First-principles data

| Formula | Space group | System | Method | Mean atomic volume [Å3/atom] |
|---|---|---|---|---|
| AgSc2S4 | I4/mmm | - | PET-OMat-S (machine-learned potential) | 21.8 |
| SiSn | I-4m2, tetragonal | under 2 GPa pressure | DFT-PBEsol | 20.4 |
| Cu-Ni-Bi compound Cu2NiBi | Fm-3m, cubic | - | SevenNet-l3i5 (machine-learned potential) | 15.4 |
| K2LuAgI6 | Fm-3m | - | DFT-PBEsol | 40.3 |